Simulation summary

Q: What does DFT-PBE give for Ge₂SiN₄ (R3m)?
A: The hole effective mass (harmonic mean over directions) is 0.691 mₑ.

Q: What does DFT (LDA) give for Cd₃Br₄Cl₂ (P1̄) ((100) plane strained biaxially by -3.6%, remaining dimensions unchanged) (remark: doubtful)?
A: The hole effective mass (harmonic mean over directions) is 0.911 mₑ.

Task: estimate the DFT (LDA) result for BrF₃ (Cmc2₁) (+1% uniaxial deformation along [001]).
Answer: hole effective mass (harmonic mean over directions) 1.895 mₑ

Q: What does DFT (r2SCAN) give for ScBAlN₃ (P3m1) (remark: doubtful)?
A: The hole effective mass (harmonic mean over directions) is 0.690 mₑ.

Q: What does DFT-PBE give for diaspore (HAlO₂) (Pnma)?
A: The hole effective mass (harmonic mean over directions) is 2.154 mₑ.

Task: estimate the DFT-PBEsol result for SrPbTi₂O₆ (P4/mmm) (remark: doubtful).
Answer: hole effective mass (harmonic mean over directions) 1.396 mₑ

Q: What does DFT (LDA) give for ordered PbS₀.₅Te₀.₅ (Pm)?
A: The hole effective mass (harmonic mean over directions) is 0.123 mₑ.

Q: What does DFT (r2SCAN) give for TiSiO4 (F-43m) (started as F-43m) (remark: doubtful)?
A: The hole effective mass (harmonic mean over directions) is 1.663 mₑ.

Q: What does DFT-PBEsol give for BaPbSn₂O₆ (P4/mmm) (in the unit cell of BaPbTi₂O₆) (remark: doubtful)?
A: The hole effective mass (harmonic mean over directions) is 1.270 mₑ.

Task: estimate the DFT (r2SCAN) result for Y₂GeSiO₇ (Cm) (-1.5% uniaxial deformation along [001]) (remark: doubtful).
Answer: hole effective mass (harmonic mean over directions) 2.568 mₑ

Task: estimate the DFT-PBE result for ScBN2 (Cm) (-2% biaxial strain in the (001) plane) (remark: doubtful).
Answer: hole effective mass (harmonic mean over directions) 0.752 mₑ

Q: What does AM05 give for GeSn₂N₄ (P2₁/m) (remark: doubtful)?
A: The hole effective mass (harmonic mean over directions) is 4.308 mₑ.

Q: What does DFT-PBEsol give for ZnGeTi₂O₆ (R3)?
A: The hole effective mass (harmonic mean over directions) is 4.907 mₑ.

Task: estimate the DFT (LDA) result for Ca2TiSnO6 (I4/m) (remark: doubtful).
Answer: hole effective mass (harmonic mean over directions) 2.198 mₑ

Q: What does PBE+D3(BJ) give for ordered AlTe₀.₅Se₀.₂₅S₀.₂₅ (P31m)?
A: The hole effective mass (harmonic mean over directions) is 0.335 mₑ and the energy relative to the ordered P3m1 structure is -3.463 meV/atom.

Q: What does rVV10 give for SnSc₂Te₄ (R3̄m)?
A: The hole effective mass (harmonic mean over directions) is 0.484 mₑ, the G_H is 17.35 GPa, the Young's modulus E in the Hill approximation is 44.25 GPa, the elastic modulus C11 is 65.52 GPa and the elastic modulus C12 is 20.59 GPa.